| Crystal | Symmetry | System | Theory | Remark | Result |
|---|---|---|---|---|---|
| the reaction N(CH3)2* + NH3* → HN(CH3)2* + NH2* on Mo(321) | - | - | r²SCAN+rVV10//rev-vdW-DF2 | the same calculation in rev-vdW-DF2 missed its lab check | activation barrier from the separately adsorbed reactants 0.83 eV |
| zinc-blende AlP | - | interstitial Na atom | r2SCAN | - | Bader charge of the Na atom (defect charge +1) 0.78 e |
| the gas-phase reaction BMe2(Me-amd) → BMe(Me-amd) + Me | - | Me-amd: N,N'-dimethylacetamidinato | PBE0-D3(BJ) | - | B-C distance to the leaving ligand in the reactant 1.599 Å; total Wiberg-Mayer bond order to the leaving ligand 0.96; relaxed force constant of the bond that breaks 330 N/m; Bader charge on the leaving ligand in the reactant -0.67 e; electronic dissociation energy to unrelaxed fragments 461 kJ/mol |
| clean NiAl(110) slab | - | Co atom (bonded to 3 C and N, and to Al of the surface) of intact adsorbed Co(CO)3(NO), areal coverage of 1.08 per square nanometer | r²SCAN on r²SCAN+rVV10 geometries | - | Bader charge of Co (ground state) 0.41 e; Bader charge of Co (with the core hole, counting its charge) 0.32 e; adsorbate's gain of Bader electrons with the core hole (which overstates the charge transfer) 0.89 |
| gas-phase reaction Ir(allyl)(chd) → Ir(chd) + allyl | - | chd: 1,3-cyclohexadiene | a collision-limit estimate on ωB97M(2)//PBE0-D3(BJ) | not checked against measurements | log10 of an upper bound on the high-pressure rate constant in s⁻¹ (200 °C) -26.7; log10 of an upper bound on the high-pressure rate constant in s⁻¹ (300 °C) -18.6; log10 of an upper bound on the high-pressure rate constant in s⁻¹ (400 °C) -12.8 |
| atomic H adsorbed on Si-terminated tetragonal MoSi2(112) precovered with 2.4 N(CH3)2 per nm² | - | supercell area of 1.24 nm² | rev-vdW-DF2 | - | net Bader charge on the adsorbate -0.64 e; work function change on adsorption 0.06 eV; highest harmonic wavenumber of the adsorbate 1967 cm-1 |
| reaction PH* → H* + P* on Mo/N-terminated β-Mo2N(001) | - | - | optB88-vdW//rev-vdW-DF2 | the same calculation in rev-vdW-DF2 missed its lab check; the program warned about an electronic state; the saddle is mainly another motion than the bond's breaking | activation barrier from the adsorbed reactant 0.30 eV |
| (10-10)-cut slab of B4 (wurtzite, P63mc) AlN with 7 cationic layers and vacuum on both sides | - | before adsorption | one-shot HSE06 on r²SCAN+rVV10 orbitals and geometries | this method missed its lab check; the k-mesh can miss a band edge | ionisation energy (from the bulk band edge, mean of both faces) 6.81 eV |
| zirconium nickel silicide (ZrNi2Si2) | I4/mmm | r2SCAN-relaxed structure | HSE06 + Boltzmann transport with a constant mean free path | not checked against measurements | transverse orbital magnetoresistance Δρ/ρ (averaged over three axes, with field times mean free path at 100 T nm) 0.67 %; transverse orbital magnetoresistance Δρ/ρ (averaged over three axes, with field times mean free path at 1000 T nm) 23 %; longitudinal orbital magnetoresistance Δρ/ρ (averaged over three axes, with field times mean free path at 100 T nm) 0.29 %; longitudinal orbital magnetoresistance Δρ/ρ (averaged over three axes, with field times mean free path at 1000 T nm) 15 % |
| amorphous InGaZnO4 (cooled at 270 K/ps) | - | O atom (bonded to 1 In, 1 Ga and 2 Zn at 1.86 to 2.31 Å), defect-free, quenched sample 8 | r2SCAN | such values missed their lab check; a learned potential made the glass | quadrupole coupling C_Q of ¹⁷O -3.14 MHz; field-gradient asymmetry η 0.49 |
| hexagonal ZnO (P63mc) with I substituting for 6.25% of the O atoms (2.6×10²¹ cm⁻³) | - | periodic dopants in charge state q = 0, undoped lattice parameters from r2SCAN, w/o SOC | LAK on r²SCAN geometries | not checked against measurements | shift of the valence band edge on doping (aligned at the host's cores) 0.107 eV; spectral weight kept by the valence band edge 65 %; share of the valence band edge on I 15 %; shift of the conduction band edge on doping (aligned at the host's cores) -0.015 eV; spectral weight kept by the conduction band edge 84 %; share of the conduction band edge on I 1.7 % |
| Si(100)-(2×1), with one OH and one H on each dimer, and every OH on the same side of the row | - | Cl atom (in AlCl; bonded to Al) of the adsorbed product of the step O-H* + O-AlCl2* → (O)2AlCl* + HCl (earlier: AlCl3 monomer binds at O-H and loses Cl as HCl), coverage 0.85 per nm² | PBEsol ΔSCF on r²SCAN+rVV10 geometries | not checked against measurements; the product may have lower forms | core-level Cl 2p3/2 binding-energy shift (relative to Cl bonded to Al in gaseous AlCl3) -1.70 eV |
| amorphous In-Zn oxide (In:Zn = 2:1) | - | In atom (bonded to 6 O at 2.14 to 2.39 Å), defect-free, quenched sample 2 | r2SCAN | such values missed their lab check, which had only other elements; a learned potential made the glass | quadrupole coupling C_Q of ¹¹⁵In 218 MHz; field-gradient asymmetry η 0.86 |
| gaseous YCl3(NH3) | - | - | PBE0-D3(BJ) | - | Y-Cl distance (centre to ligand) 2.460 Å; Y-N distance (centre to ligand) 2.421 Å; intrinsic atomic orbital charge on the central Y 1.22 e; Bader charge on the central Y 2.14 e |
| polar orthorhombic Hf0.5Zr0.5O2 with Ce substituting for 12.5% of the cations | - | (001) thin film under +2% biaxial strain, one quasirandom Hf14Zr14Ce4O64 supercell | HSE06 on r²SCAN+rVV10 geometries | not checked against measurements | calculated band gap (counting any defect levels) 3.74 eV |
| W(OH)Cl4(ads) → WCl4(ads) + OH(ads) on Si-terminated t-WSi2(112) | - | - | harmonic transition-state theory on optB88-vdW//rev-vdW-DF2 | the same calculation in rev-vdW-DF2 missed its lab check on barriers; the surface itself rearranges; a reactant or product has no intact minimum | log10 of the forward rate constant in s⁻¹ (200 °C) 9.9; log10 of the forward rate constant in s⁻¹ (300 °C) 10.5; log10 of the forward rate constant in s⁻¹ (400 °C) 11.0 |
| undercoordinated C site (three Si neighbors, one dangling bond) to which H has been added near the boundary between SiO2 and the polar planes of 4H-SiC (model 2) | - | interface 2 (SiO2 on the carbon face, (000-1), of 4H-SiC), 1.0 Å into the 4H-SiC | r2SCAN | one site in one model; a lower structure may be missing; the same calculation in HSE06 missed its lab check | binding energy (positive if bound) relative to interstitial H 7.2 Å into the 4H-SiC (Fermi level at the VBM of 4H-SiC) 2.95 eV; binding energy (positive if bound) relative to interstitial H 7.2 Å into the 4H-SiC (Fermi level at mid-gap of 4H-SiC) 4.17 eV; binding energy (positive if bound) relative to interstitial H 7.2 Å into the 4H-SiC (Fermi level at the CBM of 4H-SiC) 1.88 eV |
| an N dangling bond (backed by two Si) near the interface of Si3N4 on the polar faces of GaN | - | 3.3 Å into the amorphous Si3N4 from interface 1, the Ga face, (0001), of GaN against Si3N4 | HSE06 | one site in one model | net spin moment (charge state +1) 0.00 μB; length of the N atom's shortest bond, to N (charge state +1) 1.606 Å; intrinsic atomic orbital (IAO) charge of the N atom (charge state +1) -0.79 e |
| SrAuSi3 | I4mm | r2SCAN structure | r²SCAN with spin–orbit coupling | - | product ρλ of resistivity and mean free path (constant mean free path, along a) 14.8 ×10⁻¹⁶ Ω m²; product ρλ of resistivity and mean free path (constant mean free path, along c) 52.1 ×10⁻¹⁶ Ω m²; product ρλ of resistivity and mean free path (constant mean free path, from the conductivity's mean over directions) 19.4 ×10⁻¹⁶ Ω m² |
| cubic diamond (C) | - | substitutional Ni, total magnetic moment 1 μB for q = +1 and 2 μB for q = 0 | HSE06 | the spin is unsure | transition level above valence band (+1/0) 1.39 eV; transition level below conduction band (+1/0) 3.91 eV |
| HfZrO4 | Pc | W on Hf's site, net spin 1 μB at charge +1 and 2 μB at charge 0 | HISS | this method missed its lab check | transition level above valence band (+1/0) 3.87 eV; transition level below conduction band (+1/0) 2.62 eV |
| RuAl intermetallic | Pm-3m | cleavage fracture on (211) planes, ruthenium and aluminum in the top layer of each fracture surface, split between planes spaced 1.22 Å apart | r2SCAN | r2SCAN probably overstates the clean faces' magnetism | rigid separation energy (at a rigid opening of 0.15 Å) 0.152 J/m²; rigid separation energy (at a rigid opening of 0.3 Å) 0.517 J/m²; rigid separation energy (at a rigid opening of 0.45 Å) 0.994 J/m²; rigid separation energy (at a rigid opening of 0.6 Å) 1.515 J/m²; rigid separation energy (at a rigid opening of 0.8 Å) 2.206 J/m²; rigid separation energy (at a rigid opening of 1.05 Å) 2.991 J/m² |
| O vacancy with added F near the interface of La-doped HfO2/SiO2 on Si(001) | - | 0.2 Å into the amorphous HfO2 from interface 2, the first interface of SiO2 with HfO2 | r2SCAN | one site in one model; includes a wider rearrangement of the stack; a lower structure may be missing; not checked against measurements | binding energy (positive if bound) relative to interstitial F 4.0 Å into the amorphous HfO2 (Fermi level at the VBM of Si) 0.48 eV; binding energy (positive if bound) relative to interstitial F 4.0 Å into the amorphous HfO2 (Fermi level at mid-gap of Si) 0.48 eV; binding energy (positive if bound) relative to interstitial F 4.0 Å into the amorphous HfO2 (Fermi level at the CBM of Si) 0.48 eV |
| otherwise H-covered Ge(110) | - | reaction GeH3CH3(g) → GeH2CH3* + H* (dissociative adsorption) at two bonded surface atoms (bare Ge and bare Ge), 1.36 nm² cell | r²SCAN+rVV10 | - | zero-point correction to the activation barrier (from the adsorbed state) -0.04 eV; zero-point correction to the transition-state energy (relative to the separated reactants) -0.02 eV; zero-point correction to the adsorption energy before reaction 0.01 eV; zero-point correction to the reaction energy (from the separated reactants to the product) 0.04 eV |